Calculated properties

AuMgSc (P6$_{3}$/mmc) was studied in DFT-r2SCAN, where its 3d-projected local density of states at the Fermi level per eV per scandium atom equals 1.05 and its 5d-projected local density of states at the Fermi level per eV per gold atom equals 0.045.

Sc4AuSiN (Cmcm) was studied in DFT-r2SCAN, where its 3d-projected local density of states at the Fermi level per eV per scandium atom equals 0.57, its 5d-projected local density of states at the Fermi level per eV per gold atom equals 0.061, its 3p-projected local density of states at the Fermi level per eV per silicon atom equals 0.13 and its 2p-projected local density of states at the Fermi level per eV per nitrogen atom equals 0.028.

K$_{2}$TeO$_{3}$ (P$\bar{3}$) was studied in DFT-r2SCAN, where its average Bader charge of K equals 0.86 e, its average Bader charge of Te equals 2.14 e and its average Bader charge of O equals -1.29 e.

Fe$_{3}$Mn$_{3}$Li$_{4}$Sb$_{2}$O$_{16}$ (P1) was studied in DFT-HSE06, where its largest sphere-integrated Fe moment magnitude equals 4.01 μB, its largest sphere-integrated Mn moment magnitude equals 3.32 μB and its largest sphere-integrated O moment magnitude equals 0.22 μB.